Simulation summary

BaSrNiAsO6 [F-43m, no. 216], +2% uniaxial strain parallel to [001] by PET-MAD-S 1.6 (machine-learned potential) -> atomic volume 11.7 A^3/atom
Mo2S2SeTe [P3m1, no. 156] by PBE+D3(BJ) -> atomic volume 19.3 A^3/atom
CdHg3Se2Te2 [Pm, no. 6] by MACE-MPA-0 (machine-learned potential) -> atomic volume 33.9 A^3/atom
Sc3In3AlN7 [Cm, no. 8] by r²SCAN -> atomic volume 11.6 A^3/atom